First-principles data

bare Ru(0001) versus amorphous SiO2 with 4.1 OH per nm², initial uptake of tricarbonyl(trimethylenemethane)ruthenium after the inhibitor 1-hexyne (100 Pa; a layer with a one-molecule gap in each cell wherever it stays), precursor at 10 Pa
functional: transition-state theory on rev-vdW-DF2//r2SCAN+rVV10 (no better than guessing on published processes)
remark: this method missed its lab check on sticking probabilities; first steps on ideal surfaces, not a film's selectivity; one patch of a glass that a learned potential made; the reference surface relaxed to a lower form; the slab has a lower form; this approach missed its lab check on selectivity; uptake on Ru(0001) is rough
log10 of the uptake rate ratio of Ru(0001) to SiO2 at 150 °C: -25.8